r2SCAN+D3(BJ) run on cadmium chloride CdCl2, 2D form finished: cell parameter a = 3.828 Å, mean nearest-neighbour distance = 2.645 Å, z_max − z_min of the atomic positions = 2.906 Å